crystal, space group, system, observed, functional, remark, result
1T-NbS₂, -, [0001] axis strained uniaxially by -0.5%, -, rev-vdW-DF2, -, "density of states within about 0.2 eV of the Fermi level 0.575 states/eV per atom; mean Fermi velocity 4.599 10⁵ m/s; energy relative to the unstrained cell 0.172 meV/atom; uniaxial stress, positive in tension -0.288 GPa"
orthorhombic La₂Pt₂SiGe₃, Amm2, "+3% [001] uniaxial strain, lateral dimensions fixed", -, OFR2, -, density of states within about 0.2 eV of the Fermi level 0.372 states/eV per atom
MgLa2CoC, P4/mmm, at 6 GPa, -, GGA-PBEsol, -, density of states within about 0.2 eV of the Fermi level 0.699 states/eV per atom
tetragonal intermetallic Ti₃RuRh₂, P4/mmm, -, -, GGA-PBEsol, -, density of states within about 0.2 eV of the Fermi level 1.014 states/eV per atom
rhombohedral ruthenium zirconium tungsten nitride (RuZrWN₂), R3m, -, -, r2SCAN meta-GGA, -, density of states within about 0.2 eV of the Fermi level 0.429 states/eV per atom
monoclinic intermetallic TaMo₂W₃Al₂, C2, -, -, DFT-LDA, -, density of states within about 0.2 eV of the Fermi level 0.311 states/eV per atom
tetragonal intermetallic Ru₂Al₃, I4/mmm, [100] axis strained uniaxially by +0.75%, -, HSE06 hybrid DFT, -, density of states within about 0.2 eV of the Fermi level 0.186 states/eV per atom
orthorhombic nickel rhenium sulfide (NiReS₄), Cmmm, -, -, TPSS, -, density of states within about 0.2 eV of the Fermi level 0.698 states/eV per atom
cubic zinc copper sulfide (Zn₃CuS₄), P4̄3m, -, -, r2SCAN meta-GGA, "doubtful: the average over energy may be far from the value at the Fermi level itself, and can even change the other way", density of states within about 0.2 eV of the Fermi level 0.645 states/eV per atom
SrRuO3, I4/mcm, -1.2% biaxial strain in the (100) plane, "unstrained SrRuO3 (perovskite, Pnma): ordered moment = 1.4 μB (for Ru, neutron diffraction)", r2SCAN meta-GGA, -, "density of states within about 0.2 eV of the Fermi level 0.241 states/eV per atom; spin polarisation near the Fermi level -90.71 %; largest spin moment on one atom 1.420 μB; energy relative to the unstrained cell 3.761 meV/atom; mean in-plane stress, positive in tension -3.938 GPa"
hexagonal intermetallic CrCo₅, P6̄2m, -, -, DFT-LDA, doubtful, density of states within about 0.2 eV of the Fermi level 1.206 states/eV per atom; spin polarisation near the Fermi level -25.40 %; largest spin moment on one atom 1.359 μB
rhombohedral intermetallic Zr₂Co₃Ni, R3̄m, biaxially strained by +0.75% in the (101̄0) plane, -, HSE06 hybrid DFT, -, "density of states within about 0.2 eV of the Fermi level 0.825 states/eV per atom; energy relative to the unstrained cell 1.424 meV/atom; mean in-plane stress, positive in tension 2.173 GPa"